Formula	Symmetry	System	Method	Remark	Result
Cu3ScSe3	R-3	-	DFT (r2SCAN)	-	compression modulus 71 GPa
Ta2Al4C5	R-3m	-	DFT (r2SCAN)	-	shear strain at maximum shear stress 18 %; peak shear stress of the perfect crystal on (001) along the a axis 19.08 GPa
SrZn2As2	P-3m1	-	AFQMC on the volume (with the RPA's size correction)	-	AFQMC bulk modulus 63.3 GPa; V_0 (AFQMC) 22.44 Å3/atom; relative change in cell volume on going from DFT to auxiliary-field QMC 0.3 %
FeGe3	Cmce	-	DFT (r2SCAN)	-	magnetic moment 0.00 μ_B/atom
Ca3PN	Pm-3m	-	AFQMC on the volume (against r2SCAN)	-	relative change in cell volume on going from DFT to auxiliary-field QMC 1.0 %
MgB2O4	C2/c	compare: mixture	BEEF-vdW	-	DFT formation energy E_form (BEEF-vdW) -2.501 eV per atom; BEEF-vdW ensemble standard deviation of the formation energy 0.247 eV per atom; spread of ΔE = E − E(competing-phase mixture) 29 meV atom⁻¹; fraction of ensemble samples in which its formation from the competing phases is energetically favourable 1 %
YGa2	P6/mmm	(10-11) slab	DFT (r2SCAN)	-	specific surface energy 1.12 J/m²
PrMg2Ni	Cmcm	double counting: fixed, bands: pbesol, kelvin: 600	PBEsol+DMFT at 600 K with a fixed double counting	4f levels left out	smaller of the magnetic-ion shares of the valence and conduction band edge states in DMFT, taken as 0 when no gap exists or a wide band sets it 0.00 %
MgTaOs2	Fm-3m	(210) slab	DFT (r2SCAN)	-	specific surface energy 2.86 J/m²
AgCuGa2Te2Se2	C2	-	the RPA on a reaction (on r2SCAN's orbitals)	-	exothermicity of O2 uptake (RPA) 5.88 eV per molecule
SrV3O7	Pmmn	-	r2SCANh	-	maximum local magnetic moment 0.70 μ_B; net magnetization 0.00 T; energy of the lowest non-ferromagnetic order relative to the ferromagnetic state -6 meV per magnetic atom
Nb5Sb4	I4/m	-	DFT (r2SCAN)	-	formation enthalpy -0.37 eV per atom
Sn5S6	C2/m	(110) slab	r2SCAN+rVV10	-	specific surface energy 0.25 J/m²
Bi8S3	R-3m	(01-15) slab	r2SCAN+rVV10	-	specific surface energy 0.48 J/m²
Li3FeSi2O7	P21	-	DFT (r2SCAN)	-	formation enthalpy -2.49 eV per atom
CePtBi	F-43m	-	DFT (r2SCAN)	-	ρ_calc 11.16 g/cm^3; decomposition energy (negative if stable) -85 meV atom⁻¹; E_coh per atom 5.10 eV per atom